DFT results

With TASK, we obtain for an O vacancy near the interface in HfO2/SiO2/Si(001) (1.6 Å into the amorphous SiO2 from interface 2, the first interface of SiO2 with HfO2, at a site bonded to 2 Si) (remark: one site in one model; shallow levels aren't counted) a stable charge across the gap of Si of 0.00 e. With CCSD(T)//ωB97X-D3(BJ), we obtain for the gas-phase dissociation SnH3(tBu) → SnH2(tBu) + H (remark: not checked against measurements) a bond dissociation energy at 0 K of 3.21 eV. With HSE06 ΔSCF on r2SCAN+rVV10 geometries, we obtain for a surface Si atom (bonded to 3 Si, and to In of the adsorbate; 1.2 Å below the adsorbate-free surface's top heavy atom; one of 2 alike) beside reacted InMe3 (split into CH3In (on Si) and 2 × CH3 (on Si)) on 2×1-reconstructed Si(100) slab with both atoms of every dimer singly H-terminated (coverage 0.85 per nm²) (remark: its lab check passed, but had no case like this; other products may be lower) a core-level Si 2p3/2 binding energy (from the vacuum level of the adsorbate-free surface, calibrated to one measured line) of 103.72 eV and a core-level Si 2p3/2 binding-energy shift (relative to the substrate's own line) of -0.19 eV. Calculations on As on Zn's site in ZnInGaO4 (R3m) (ordered model, charge +3, no free-carrier scattering, averaged over directions) with HSE06 (partly with r2SCAN force constants) + T-matrix and Boltzmann transport (remark: the same calculation in r2SCAN missed its lab check on dopants that give free carriers; the defect's scattering is probably a little low; the real, disordered material conducts heat much less well) yield a lattice thermal conductivity at 300 K (1e17 defects/cm³) of 25.4 W/(m K), a lattice thermal conductivity at 300 K (1e18 defects/cm³) of 25.2 W/(m K), a lattice thermal conductivity at 300 K (1e19 defects/cm³) of 23.5 W/(m K), a lattice thermal conductivity at 300 K (1e20 defects/cm³) of 17.2 W/(m K) and a lattice thermal conductivity at 300 K (1e21 defects/cm³) of 8.99 W/(m K). Calculations on an O atom (bonded to 4 In; 2.63 Å from the defect) at an O vacancy holding two H (charge +2; as one H on metal and a hydroxyl; the missing O was bonded to 1 In and 2 Ga; nearest metals In at 1.8 Å, Ga at 1.8 Å, Ga at 2.7 Å, Ga at 2.9 Å and Ga at 3.5 Å) in amorphous indium gallium oxide with an atomic In:Ga ratio of 3:1 with r2SCAN meta-GGA (remark: not checked against measurements; a learned potential made the glass; without the cell's charged background, about 0.2 eV higher per unit of positive charge; with the core hole its sign may differ) yield an initial-state O 1s binding-energy shift (relative to its element's mean in the defect-free film) of -0.18 eV and an initial-state O 1s binding-energy shift (relative to the same atom without the defect) of -0.02 eV. Calculations on a 5-layer stack of WS2 in AbA BcB AbA BcB CbC stacking (sites lettered from the bottom, anions in capitals) with HSE06 on r2SCAN+rVV10 geometries (remark: not checked against measurements) yield a mean electrostatic potential at layer 2's atoms minus layer 1's (from the bottom) of -41.3 mV, a mean electrostatic potential at layer 3's atoms minus layer 2's (from the bottom) of 48.9 mV, a mean electrostatic potential at layer 4's atoms minus layer 3's (from the bottom) of -49.6 mV and a mean electrostatic potential at layer 5's atoms minus layer 4's (from the bottom) of -6.8 mV. With harmonic transition-state theory on rev-vdW-DF2, we obtain for the bimolecular surface reaction of IrCl(CO)3 and BH2 adsorbates to Ir(CO)3 and BH2Cl adsorbates on the (111) face of iridium (remark: this method missed its lab check on barriers; only an estimate, as no saddle converged; further bonds break past the saddle) a log10 of the forward rate constant in s⁻¹ (200 °C, per site at unit coverages) of 7.1, a log10 of the forward rate constant in s⁻¹ (300 °C, per site at unit coverages) of 8.1, a log10 of the forward rate constant in s⁻¹ (400 °C, per site at unit coverages) of 8.7 and a log10 of the backward rate constant in s⁻¹ (300 °C, per site at unit coverages) of 8.0. Calculations on the reaction AlCl2I* → AlCl2* + I* on Al-terminated θ-CuAl2(001) with rev-vdW-DF2 yield a Al-I distance in the transition state (breaking bond) of 3.28 Å, a magnitude of the transition state's imaginary frequency (rigid slab) of 19 cm-1, a net Bader charge on the adsorbate in the transition state of -1.16 e and a zero-point correction to the forward barrier of -0.01 eV. Calculations on an O atom (neighbours Ga at 1.87 Å (which has 4 O), Ga at 1.90 Å (4 O), In at 2.23 Å (5 O), In at 2.62 Å (5 O); 2.4 Å from the defect) at an O vacancy holding one H (charge +1; as H on metal; the missing O was bonded to 3 In; nearest metals In at 2.0 Å, In at 2.2 Å, In at 2.2 Å, Ga at 3.0 Å and Zn at 3.1 Å) in amorphous indium gallium zinc oxide with an atomic ratio of In:Ga:Zn = 4:2:3 with r2SCAN ΔSCF (remark: not checked against measurements; a learned potential made the glass; without the cell's charged background, about 0.2 eV higher per unit of positive charge) yield a core-level O 1s binding-energy shift (relative to its element's mean in the defect-free film) of 0.54 eV. With r2SCAN + harmonic transition-state theory, we obtain for migration of the H interstitial in MoN (molybdenum nitride) (Pnma, #62) (no tunneling, in the fastest direction, along [010]) (remark: not checked against measurements; most of the impurity would be trapped at vacancies, so a measured diffusivity would be lower) a log10 of the diffusivity in m²/s (100 °C) of -13.5, a log10 of the diffusivity in m²/s (400 °C) of -10.1, a log10 of the diffusivity in m²/s (800 °C) of -8.6, an activation energy of diffusion (Arrhenius slope at 400 °C) of 0.55 eV and a log10 of the diffusion prefactor D0 in m²/s (400 °C) of -5.9. With HISS, we obtain for a Si-on-N antisite in beta-Si3N4 (P63/m, #176) (on the N site with 3 Si neighbours at a mean 1.73 Å, net spin 1 μB at charge 0 and 0 μB at charge -1, in a metastable form at charge -1) (remark: one charge is never the lowest (negative U); this method missed its lab check) a transition level above valence band (0/-1) of 4.82 eV and a transition level below conduction band (0/-1) of 1.81 eV. With PBE0-D3(BJ) on r2SCAN+rVV10 geometries, we obtain for one Ar atom in non-crystalline silicon oxycarbide containing 9 atom % C but no H (simulation cell Si42C10O64) (at one cell's bottleneck, in a ring of 6 Si, 1 C and 5 O atoms, centred 1.79 Å from the nearest atom of the undisturbed glass, closest contact Ar to O 2.44 Å) (remark: not checked against measurements; the glass is a bond-switching model) a barrier to permeation (highest point of the easiest path through the glass, relative to the free gas) of 3.09 eV and a barrier to diffusion (highest point of the easiest path through the glass, relative to the lowest site) of 3.36 eV.